First-principles data

Q: What does r2SCAN+rVV10 give for a surface Zn atom (bonded to 4 O, and to Cl of the adsorbate; 1.2 Å below the adsorbate-free surface's top heavy atom) beside reacted TaCl5 (split into Cl4Ta (on O and Zn) and Cl (on Zn)) on ZnO(0001) (wurtzite, hydroxylated, 5.6 bridging OH/nm²) (coverage 0.92 per nm²) (remark: the slab has an unscreened polarization field; other products may be lower)?
A: The distance from Zn to its nearest bonded O neighbour is 1.99 Å, the length of the longest zinc–oxygen bond is 2.17 Å and the interatomic distance of the Zn-Cl bond (substrate to adsorbate) is 2.61 Å.